Simulation summary

Calculations on the aqueous cleavage of the Si-Si bond of Si(SiH3)F2-SiH3 (a cluster model of silicon) by HF2⁻ with NH4⁺ (3 further explicit waters, etchant at 1 mol/L, its parts already together, associative path) with ωB97M-V/SMD//B3LYP-D4 (remark: this method missed its lab check; rough, as its top isn't a saddle; B3LYP-D4 and ωB97M-V disagree, so the saddle may be misplaced) yield a continuum solvation contribution to the Gibbs energy of activation at 25 °C of -33.5 kJ/mol, a ΔZPVE term in ΔG‡ (25 °C) of 4.4 kJ/mol, a thermal correction to ΔH‡ at 25 °C (ZPE not included) of -0.2 kJ/mol and an entropic contribution (−TΔS‡) to the Gibbs free energy of activation at 25 °C of 53.2 kJ/mol.
Calculations on HF-mediated Ge–O bond cleavage of Ge(OH)3-OH in water (3 additional explicit water molecules, 1 M etchant, associative mechanism) with ωB97M-V/SMD//B3LYP-D4 (remark: this method missed its lab check) yield a continuum solvation contribution to the Gibbs energy of activation at 25 °C of 11.8 kJ/mol.